TaRh₂Ni (1 0 0) [I4/mmm, #139], 7.7 Å thick / mBEEF / average DOS within approximately ±0.2 eV of the Fermi level: 0.876 states/eV per atom
KZnP [P6₃/mmc, #194], Te_P center, substitution level 1/8 / HSE06 / substitutional energy: 0.70 eV
Rb2CdCl2Br2 [I4/mmm], Se substituting for Br, 1 in 10 / HSE06 / calculated HOMO-LUMO gap: 1.621 eV / total spin magnetic moment of the cell: 1 Bohr magnetons / largest local spin magnetic moment μ_spin: 0.534 Bohr magnetons
Zr₄N₃ (1 0 0) [I4/mmm, #139], 6.8 Å thick / r2SCAN / surface energy σ: 1.59 J m-2
RuNi₅ (0 0 1) [Pmmn, #59], 10.0 Å thick / HISS / average DOS within approximately ±0.2 eV of the Fermi level: 0.248 states/eV per atom / spin polarization near the Fermi level: -17.25 % / largest local spin magnetic moment μ_spin: 2.242 Bohr magnetons
Cs₂H₂Hg₃OI₈ [P1, #1] / r2SCAN / calculated largest gap near E_F: 2.094 eV / calculated HOMO-LUMO gap: 2.094 eV
Zr2CoNi9 [P4/mmm] / r2SCAN / a-axis lattice constant: 3.672 Å / c lattice constant: 10.79 Å
Ca₃CdO₂S₂ [Pmm2, #25] / PBEsol (remark: doubtful) / harmonic mean of the directional hole effective masses: 0.675 m₀